## Fm-3m CoSi2(110) on Immm K2PtS2(011)
r2SCAN+rVV10 results
remark: this method failed a lab check: work of separation
work of separation (WoS): 0.54 J/m^2

## orthorhombic Cu₃Sn(001) on top of orthorhombic CrB(111)
r2SCAN+rVV10 results
work of separation (WoS): 2.31 J/m^2
d_min (film–substrate): 2.04 Å
work function difference (Cu₃Sn minus CrB): -0.44 eV

## hexagonal WSe₂(0001) on top of hexagonal LaSeF(0001)
r2SCAN+rVV10 results
work of separation (WoS): 0.23 J/m^2
d_min (film–substrate): 2.90 Å
interface dipole barrier: -0.15 eV

## SnSe(111) [Cmcm] on top of orthorhombic Sr₂SnS₄(010)
r2SCAN+rVV10 results
work of separation (WoS): 0.64 J/m^2
d_min (film–substrate): 2.63 Å
interface dipole barrier: 0.82 eV

## tetragonal Sn(101) on top of trigonal Sm₂O₂S(0001)
r2SCAN+rVV10 results
remark: this method failed a lab check: work of separation
work of separation (WoS): 0.57 J/m^2

## cubic CdF₂(111) on top of cubic Cs₂TeBr₆(111)
r2SCAN+rVV10 results
work of separation (WoS): 0.41 J/m^2
d_min (film–substrate): 3.05 Å
interface dipole barrier: 1.01 eV

## cubic BaNbO₃(100) on top of rhombohedral CdCN₂(011̄2)
r2SCAN+rVV10 results
remark: this method failed a lab check: work of separation
work of separation (WoS): 1.24 J/m^2

## Li(110)–VSi-terminated A15-type V₃Si(001) interface
r2SCAN+rVV10 results
interfacial cleavage energy: 2.12 J/m^2
work of adhesion (capped at twice the metal surface energy): 1.10 J/m^2
equilibrium contact angle: 0 deg
interfacial spacing d: 2.20 Å

## Be(0001) on BAs(110) (zinc blende structure)
r2SCAN+rVV10 results
remark: this method failed its lab check
interfacial cleavage energy: 1.69 J/m^2
work of adhesion (capped at twice the metal surface energy): 1.69 J/m^2
equilibrium contact angle: 99 deg

## orthorhombic AlInN₂(010) [wurtzite (10-10)] on top of cubic BaSe(100)
r2SCAN+rVV10 results
work of separation (WoS): 0.76 J/m^2
d_min (film–substrate): 2.77 Å
interface dipole barrier: 0.94 eV

## Bi(0001)–tungsten carbide-type MoC(101̄0) interface
r2SCAN+rVV10 results
interfacial cleavage energy: 1.00 J/m^2
work of adhesion (capped at twice the metal surface energy): 0.62 J/m^2
equilibrium contact angle: 0 deg
interfacial spacing d: 2.20 Å

## P42/nmc ZrO2(001) on Pm-3m RbAu(100)
r2SCAN+rVV10 results
work of separation (WoS): 0.68 J/m^2
d_min (film–substrate): 2.77 Å
interface dipole barrier: 1.04 eV

## tetragonal TaRu(101) on top of cubic CdSe(110)
r2SCAN+rVV10 results
remark: this method failed a lab check: work of separation
work of separation (WoS): 1.83 J/m^2

## Fe(110) on Ta2O5(100) (B-type pentoxide structure)
r2SCAN+rVV10 results
remark: this method failed a lab check: a work of adhesion's change between two substrates
interfacial cleavage energy: 1.71 J/m^2
work of adhesion (capped at twice the metal surface energy): 1.71 J/m^2
equilibrium contact angle: 113 deg

## Re(0001)–zircon-type HfSiO₄(100) interface
r2SCAN+rVV10 results
remark: this method failed a lab check: a work of adhesion's change between two substrates
interfacial cleavage energy: 1.12 J/m^2
work of adhesion (capped at twice the metal surface energy): 1.12 J/m^2
equilibrium contact angle: 131 deg

## Pb(001)–Al-terminated aluminium diboride-type AlB₂(0001) interface
r2SCAN+rVV10 results
interfacial cleavage energy: 1.05 J/m^2
work of adhesion (capped at twice the metal surface energy): 0.93 J/m^2
equilibrium contact angle: 0 deg
interfacial spacing d: 2.53 Å